Computed values

Within r²SCAN+rVV10, amorphous Hf₀.₅₇Nb₀.₂₃Ti₀.₂O₂.₁₁₅ (remark: a learned potential made the glass) is found to have a harmonic lattice specific heat CV at 500 K of 0.413 J/g·K and a harmonic lattice specific heat CV at 600 K of 0.427 J/g·K.

amorphous N₂₀Si₂₉Zr₅₁ was studied in DFT (r2SCAN) (remark: a learned potential made the glass), where its harmonic lattice specific heat CV at 500 K equals 0.410 J/g·K and its harmonic lattice specific heat CV at 600 K equals 0.417 J/g·K.

amorphous Ge₂₉Sb₁₉Se₃₉Si₁₃ was studied in r²SCAN+rVV10 (remark: a learned potential made the glass), where its harmonic lattice specific heat CV at 100 K equals 0.208 J/g·K, its harmonic lattice specific heat CV at 150 K equals 0.251 J/g·K, its harmonic lattice specific heat CV at 200 K equals 0.274 J/g·K, its harmonic lattice specific heat CV at 250 K equals 0.287 J/g·K, its harmonic lattice specific heat CV at 300 K equals 0.295 J/g·K and its harmonic lattice specific heat CV at 400 K equals 0.304 J/g·K.

Within r²SCAN+rVV10, amorphous Ge₂₂Se₃₂Te₄₆ (remark: a learned potential made the glass) is found to have a harmonic lattice specific heat CV at 100 K of 0.187 J/g·K, a harmonic lattice specific heat CV at 150 K of 0.215 J/g·K, a harmonic lattice specific heat CV at 200 K of 0.229 J/g·K, a harmonic lattice specific heat CV at 250 K of 0.236 J/g·K, a harmonic lattice specific heat CV at 300 K of 0.240 J/g·K and a harmonic lattice specific heat CV at 400 K of 0.244 J/g·K.